Computed values

Calculations on interstitial W in 4H-SiC (space group P63mc) (4H polytype, neutral, 1e20 defects/cm³, averaged over directions) with r2SCAN + T-matrix and Boltzmann transport (remark: this method missed its lab check) yield a phononic thermal conductivity k<sub>ph</sub> at 200 K of 144 W m⁻¹ K⁻¹, a phononic thermal conductivity k<sub>ph</sub> at 400 K of 80.7 W m⁻¹ K⁻¹ and a phononic thermal conductivity k<sub>ph</sub> at 600 K of 61.0 W m⁻¹ K⁻¹.